First-principles data

V₅Nb (Cmmm, no. 65), -0.5% biaxial strain in the (001) plane / DFT-PBEsol / volume: 13.7 Å³ per atom